Calculated properties

ZrPbO<sub>4</sub> in I-4m2, no. 119; SevenNet-l3i5 (machine-learned potential) (remark: doubtful: the cell and its end members may not have kept one structure); energy of mixing from PbO2 and ZrO2 in the I41/amd structure: 27.24 meV/atom